Calculated properties

PBEsol gives the band of the bend of GeH bonded to three Si (2 modes per cell) at the reacting site after the step H* + H* → H2(g) (with one atom from each of two neighbouring top atoms that aren't dimerised (SiH-H and GeH-H); each site atom also has an outer H) on hydrogen-terminated Si(001) 2×1 surface (2.4 nm² supercell) (remark: not checked against measurements; the product may have lower forms) an infrared intensity I⊥ (per cell, field perpendicular to the surface plane) of 0.1 km/mol. rev-vdW-DF2 gives the band of the Si-O stretch of OH bonded to Si (mixed with the bend of OH bonded to Si; motion of the slab's own bonds; one mode per cell) on amorphous SiO2 bearing 2.1 O-bound trimethylsilyl (TMS) groups and 2.1 OH per square nanometer (1.5 nm² supercell) (remark: not checked against measurements; one small patch, and a learned potential made the glass) an infrared intensity I⊥ (per cell, field perpendicular to the surface plane) of 1.8 km/mol.